{"formula": "In2Al4N3Sb3", "sg": "Cm", "xc": "optPBE-vdW", "remark": "doubtful: it includes the strain energy of another functional's geometry", "energy of formation [eV/atom]": -0.40}
{"formula": "NiCo₆Ge", "sg": "P6̄m2", "case": "(0001) biaxial strain, ε = -0.75%", "xc": "GGA-PBEsol", "net moment [μB/atom]": 1.15}
{"formula": "Sr2Cu2ZrSe5", "sg": "C2/m", "xc": "r²SCAN", "lattice constant a [Å]": 13.60, "lattice constant b [Å]": 4.045, "lattice constant c [Å]": 9.522, "density [g/cm³]": 5.570, "mean distance to the nearest neighbour [Å]": 2.572, "β of the conventional cell [°]": 116.2}
{"formula": "CaSn₂Te₃", "sg": "P3̄m1", "case": "(0001) biaxial strain, ε = -2%", "xc": "r²SCAN", "volume [Å³/atom]": 32.1}